Calculated properties

We ran GGA-PBEsol on VNbCN [P4/mmm, no. 123] ((001)-plane biaxial strain: +2.4%) and found that its calculated E_gap is 0.0 eV.